Computed values

At the RPBE-D3//r²SCAN+rVV10 level, Sn(NMe2)4 adsorbed on Si(100)-(2×1), with one Cl on each dimer atom (coverage 0.85 per nm², intact) (remark: not checked against measurements; the gap nearly closes, so it's sensitive to the cell and method; at best metastable, as a reacted form is lower in r2SCAN+rVV10) shows a binding energy to the surface (negative if bound) of -0.54 eV.
At the rev-vdW-DF2//r²SCAN+rVV10 level, CH3F adsorbed on bare anatase TiO2(101) (coverage 0.86 per nm², intact) (remark: not checked against measurements) shows a binding energy to the surface (negative if bound) of -0.54 eV.
At the rev-vdW-DF2 level, SiH3Br adsorbed on the Si-terminated TaSi2(10-12) surface (remark: this method missed its lab check) shows a ΔE_ads (negative for stable adsorption) of -0.36 eV and a formation energy taking SiH4(g), HBr(g) and H2(g) as reference states of -1.09 eV.
According to RPBE-D3//r²SCAN+rVV10, clean Si0.5Ge0.5(100)-p(2×2) with buckled dimers and adsorbed ZrCl4 (coverage 0.82 per nm², intact) (remark: the same calculation in r2SCAN+rVV10 missed its lab check; one random arrangement of the alloy) has a binding energy to the surface (negative if bound) of -1.03 eV.